| formula | symmetry | system | theory | remark | result |
|---|---|---|---|---|---|
| diamond cubic elemental silicon | - | Se–F defect pair (Se$_{\mathrm{Si}}$–F$_{\mathrm{i}}$), charge 0, spin 1/2, about Cs symmetry, nucleus: Si with 1 F at 1.62 Å and 3 Si at 2.32 to 2.33 Å, 4.44 Å from the atom with the most spin | HSE06 | probably depends on the cell's size; sensitive to the k-mesh | local spin population from Voronoi analysis 0.018 electrons; l = 0 projected spin population in the atom's PAW sphere 0.002 electrons; l = 1 component of the spin population in the atom's PAW sphere 0.002 electrons; integrated d spin density inside the atomic PAW sphere 0.001 electrons |
| single La interstitial in low-density amorphous SiO$_{2}$ | - | charge state 0, averaged over the lowest-energy site in each cell | DD-PBE0 on r²SCAN geometries | not checked against measurements; the glass is a bond-switching model | solution energy referenced to the isolated La atom -2.97 eV |
| bare GaN(10$\bar{1}$0) slab with one Mg replacing the nearest like top-layer atom that is not bonded to the active site | - | reaction NH3(g) → NH2* + H* (dissociative adsorption; NH2 goes to the Ga atom and H to the N atom) at two bonded surface atoms (bare Ga and bare N), A = 1.32 nm² per surface cell | RPBE//r²SCAN+rVV10 | r2SCAN+rVV10 missed its lab check on barriers; the adsorbed state is at another site | activation barrier from the adsorbed state 0.87 eV |
| a-InZnO (In:Zn = 2:1) | - | 11 O atoms (those within 4 Å of the defect) at an O vacancy (charge 0; the missing O was bonded to 3 In; nearest metals In at 1.7 Å, In at 2.1 Å, In at 3.4 Å, In at 3.6 Å and In at 3.8 Å) | r²SCAN | not checked against measurements; a learned potential made the glass; it may ionize in a larger cell | initial-state contribution to the mean oxygen 1s binding-energy shift from the same atoms in the absence of the defect -0.11 eV |
| the reaction CH2CHCH2* → CH2CHCH* + H* on Al-terminated NiAl(100) | - | - | harmonic transition-state theory on optB88-vdW//rev-vdW-DF2 | the same calculation in rev-vdW-DF2 missed its lab check on barriers | log10 of the forward rate constant in s⁻¹ at 200 °C 1.4; log10 of the forward rate constant in s⁻¹ at 300 °C 3.6; log10 of the forward rate constant in s⁻¹ at 400 °C 5.1; log10 of the reverse rate constant in s⁻¹ at 300 °C, per site at unit coverages 2.0 |
| α-quartz SiO2 | P3221 | Ge on Si's site next to interstitial Na, net spin 0 μB at charge +1 and 1 μB at charge 0, in a metastable form at charge +1 | HISS | one charge is never the lowest (negative U); one vibration describes it poorly; such values missed their lab check | Huang–Rhys factor S for relaxation in charge state +1 from the geometry of charge state 0 130; effective harmonic phonon energy of the q = +1 potential energy curve in the +1/0 configuration coordinate diagram 22 meV; effective harmonic phonon energy of the q = 0 potential energy curve in the +1/0 configuration coordinate diagram 28 meV; emission bandwidth at 0 K for hole capture by a center of charge 0 0.67 eV |
| interstitial H near the interface of amorphous Al2O3 on bixbyite In2O3(001) | - | 0.4 Å into the amorphous Al2O3 from interface 2, bonded to 1 O at charge +1, bonded to 1 In at charge -1 | r²SCAN | one site in one model; shallow levels aren't counted | stable charge state across the band gap of bixbyite In$_{2}$O$_{3}$ 1 e |
| bare α-Al2O3(0001) | - | band of the antisymmetric deformation of CH3 bonded to N (mixed with the umbrella of CH3 bonded to N; 8 modes per cell) at the reacting site after the step SiMe2(NMe2)2 → SiMe2(NMe2)* + NMe2*, 1.4 nm² cell | r²SCAN+rVV10 | such values missed their lab check in r2SCAN+rVV10; other bonds also changed, which the equation doesn't show; the product may have lower forms | harmonic band position averaged over modes with intensities as weights 1488 cm⁻¹; ν̃_harm with H replaced by ²H 1073 cm⁻¹ |